Calculated properties

Compound	Symmetry	Case	Functional	Result
Cs$_{2}$TlAlF$_{6}$	Fm-3m	-	r²SCAN	static dielectric constant κ 10.1
K2NiP2	Cmcm	-	r2SCAN+rVV10	mass per unit volume 2.77 g/cm3; ΔE vs. competing phases -32 meV/atom; cohesive energy E$_{c}$ 3.35 eV per atom
CuBe$_{2}$	Fd-3m	compare: mixture	RPBE against the same mixture	RPBE reaction energy for formation from the competing phases -33 meV/atom
CsP$_{2}$ON$_{3}$	Ima2	-	HSE06	calculated electronic band gap 5.48 eV
TlAuHfTe3	P21/m	-	HSE06	calculated E$_{g}$^dir 0.89 eV
Zr5Bi3P	P63/mcm	-	r²SCAN	net spin moment 0.00 μB/atom
LiCo$_{2}$CrO$_{4}$	Cmmm	-	r2SCAN+U	enthalpy of formation -1.81 eV per atom
Li$_{2}$MgGeSe$_{4}$	I-4	-	r²SCAN	enthalpy of formation -1.06 eV per atom